Computed values

single Co atom adsorbed on Mo(110) at a biaxial strain of −3%; DFT (PBEsol) (remark: the same calculation in r2SCAN+rVV10 missed its lab check on metal adatoms; functionals disagree on its spin); E_ads (vs. isolated atom, negative = bound) -5.234 eV
single Mn atom adsorbed on Cu(111) at a biaxial strain of −1.5%; r2SCAN+rVV10 (remark: this method missed its lab check on metal adatoms); E_ads (vs. isolated atom, negative = bound) -2.677 eV
isolated Mo adatom on Al(111) with 25% Zn in the top layer; RPBE (remark: the same calculation in r2SCAN+rVV10 missed its lab check on metal adatoms; the adatom is metastable, as it's lower once it enters or rearranges the surface; the adatom is partly embedded, or the surface buckles under it; functionals disagree on its spin; the added element's arrangement is assumed); E_ads (vs. isolated atom, negative = bound) -2.907 eV
isolated Na atom adsorbed on diamond(111) capped by a full monolayer of H, one per top C atom; rev-vdW-DF2 (remark: the same calculation in r2SCAN+rVV10 missed its lab check on metal adatoms); E_ads (vs. isolated atom, negative = bound) -0.156 eV
individual Al atom on the (211) surface of W; r2SCAN+rVV10 (remark: this method missed its lab check on metal adatoms; the program warned about an electronic state; the slab's magnetism may be an artefact); E_ads (vs. isolated atom, negative = bound) -5.044 eV
single palladium adatom supported on monolayer PtSe2 in the 1T phase; HSE06+D3(BJ)//r2SCAN+rVV10 (remark: the same calculation in r2SCAN+rVV10 missed its lab check on metal adatoms); E_ads (vs. isolated atom, negative = bound) -2.311 eV
individual Y atom on the (0001) surface of Ru; r2SCAN+rVV10 (remark: this method missed its lab check on metal adatoms); E_ads (vs. isolated atom, negative = bound) -6.172 eV
a single Cu adatom on Ag(110); r2SCAN+rVV10 (remark: this method missed its lab check on metal adatoms); E_ads (vs. isolated atom, negative = bound) -3.366 eV
individual Si atom on the (111) surface of Au; RPBE (remark: not checked against measurements); E_ads (vs. isolated atom, negative = bound) -3.750 eV
individual Cr atom on the (100) surface of Ta; r2SCAN+rVV10 (remark: this method missed its lab check on metal adatoms; functionals disagree on its spin); E_ads (vs. isolated atom, negative = bound) -3.045 eV